{"formula": "RbK2DyV2O8", "sg": "P-3m1", "xc": "r²SCAN shifted to the HSE06 gap", "no(589 nm)": 1.84, "refractive index n in the crystallographic c direction at λ = 589 nm": 1.91}
{"formula": "BiSnLa6", "sg": "P4/mmm", "xc": "r2SCAN", "volume per atom [Å³ per atom]": 32}
{"formula": "Pu2CuKTe4", "sg": "Cmcm", "xc": "r²SCAN+rVV10", "effective hole mass along the crystallographic c axis [m₀]": 0.68, "hole effective mass along [100] [m₀]": 1.0, "effective hole mass parallel to b [m₀]": 1.2}
{"formula": "Pa2SeCl8", "sg": "C2/m", "xc": "r²SCAN+rVV10", "m*_DOS (electrons) [m₀]": 20, "effective density of states for electrons at room temperature [cm⁻³]": 2.2e+21, "energy separation between the two lowest conduction bands [eV]": 0.00, "hole effective mass mh* [m₀]": 14, "density of states effective mass of holes [m₀]": 7.9, "valence-band effective DOS at room temperature [cm⁻³]": 5.6e+20}